DFT results

C20H18F4N2NiO6 (P-1, triclinic) was studied in r2SCAN+rVV10, where its stiffness coefficient c24 equals 5.2 GPa, its stiffness coefficient c25 equals -10.7 GPa, its stiffness coefficient c26 equals -5.8 GPa, its stiffness coefficient c34 equals 7.9 GPa, its stiffness coefficient c35 equals -12.7 GPa and its stiffness coefficient c36 equals -5.4 GPa.

Within r2SCAN+U, CuMnO3 (P-1) is found to have a stiffness coefficient c45 of 5.7 GPa, a stiffness coefficient c46 of -7.1 GPa and a stiffness coefficient c56 of -1.5 GPa.

C2H10Cl2N2 (P21/c, monoclinic) was studied in r2SCAN+rVV10, where its stiffness coefficient c46 equals 0.0 GPa.

Ca2TaVO6 (P-1, triclinic) was studied in r2SCAN+U, where its stiffness coefficient c11 equals 278 GPa, its stiffness coefficient c12 equals 133 GPa, its stiffness coefficient c13 equals 98.2 GPa, its stiffness coefficient c22 equals 296 GPa, its stiffness coefficient c23 equals 100 GPa and its stiffness coefficient c33 equals 354 GPa.